DFT results

compound & system & functional & remark & minimum energy thermochemically required for the reaction at 0 K [eV] \\
\hline
the gas-phase dissociative electron attachment e⁻ + TiCp(NH2) → TiCp + NH2⁻ & - & ωB97M-V//ωB97X-D3(BJ) & not checked against measurements; a ground state's spin is unsure & 3.60 \\
dissociative electron attachment to gas-phase AlOBr yielding AlBr⁻ + O & - & r2SCAN-D4//ωB97X-D3(BJ) & not checked against measurements & 4.13 \\
gas-phase dissociative electron attachment e⁻ + 4-FC6H4NH2 → C6H5FN⁻ (SMILES [NH]c1ccc(F)cc1) + H & parent molecule: 4-fluoroaniline & PBE0-D3(BJ)//ωB97X-D3(BJ) & not checked against measurements & 2.21 \\
gas-phase dissociative ionization e⁻ + GeH2(OMe)2 → GeH(OMe)2⁺ + H + 2 e⁻ & - & B2GP-PLYP-D3(BJ)//ωB97X-D3(BJ) & not checked against measurements & 10.39 \\
the gas-phase dissociative ionization e⁻ + GaCl2(NHtBu) → GaCl(NHtBu) + Cl⁺ + 2 e⁻ & - & B2GP-PLYP-D3(BJ)//ωB97X-D3(BJ) & not checked against measurements & 17.20 \\
electron-induced ion-pair dissociation of gaseous Mo(CO)3 into CO⁺ and Mo(CO)2⁻ & - & ωB97M-V//ωB97X-D3(BJ) & not checked against measurements; unsure, as CCSD(T) disagrees & 15.49 \\
gas-phase ion-pair formation e⁻ + ZnHPh → ZnH⁺ + Ph⁻ + e⁻ & - & PBE0-D3(BJ)//ωB97X-D3(BJ) & not checked against measurements & 10.38 \\
gas-phase dissociative ionization e⁻ + Ir(CO)(CNMe) → Ir(CNMe) + CO⁺ + 2 e⁻ & CNMe: methyl isocyanide & PBE0-D3(BJ)//ωB97X-D3(BJ) & not checked against measurements & 16.42 \\
gas-phase dissociative electron attachment e⁻ + ZrCl3(acac) → ZrCl3 + acac⁻ & acac: acetylacetonato & PBE0-D3(BJ)//ωB97X-D3(BJ) & not checked against measurements & 2.38 \\
Cl⁻ production by DEA to gas-phase Si(GeH$_3$)Cl$_3$ with Si(GeH$_3$)Cl$_2$ as the neutral fragment & - & r2SCAN-D4//ωB97X-D3(BJ) & not checked against measurements & 0.91 \\
gas-phase dissociative electron attachment e⁻ + InMe2(NMe2) → InMe(NMe2) + CH3⁻ & - & B2GP-PLYP-D3(BJ)//ωB97X-D3(BJ) & not checked against measurements & 2.71 \\
gas-phase dissociative electron attachment e⁻ + (CF3CO)2O → CF3C(O)OCO⁻ (as loosely held pieces) + CF3 & parent molecule: trifluoroacetic anhydride & PBE0-D3(BJ)//ωB97X-D3(BJ) & not checked against measurements & -0.20 \\